DFT results

Formula, Symmetry, System, Theory, Remark, Result
ScTaN2, P63/mmc, "P substituting for N, 1 in 16", DFT-PBEsol, -, DOS within ~0.4 eV of E_F 0.058 states/eV per atom
TiPdSi2, "P21/m, No. 11", -, PET-MAD-S 1.6 (machine-learned potential), without LO-TO splitting, highest phonon wavenumber at q = 0 (without LO–TO splitting) 432 cm-1
Cs2Pb2ICl3Br2, Fmmm, -, DFT-PBEsol, -, harmonic mean of the directional hole effective masses 0.154 m₀
(11-20) Rb2PdC2 surface, "P-3m1, No. 164", 10.9 Å film, DFT-PBE, -, γ_surf 0.28 J m-2
MgZnSe2, "P3m1, No. 156", -, HSE06@PBE, -, theoretical E_g (direct) 2.656 eV
NbWSe3Te, Pm, -, PBE+D3(BJ), -, enthalpy of formation -0.57 eV per atom
magnesium antimonate (MgSb2O6), "P42/mnm, No. 136", "Cl dopant on an O site (site 1 of 2), 1 in 24", r2SCAN+D3(BJ)-ATM, -, substitution energy E_sub 4.49 eV
Ti2WSi6, "C2/m, No. 12", -, PW91, -, DOS within ~0.2 eV of E_F 0.395 states/eV per atom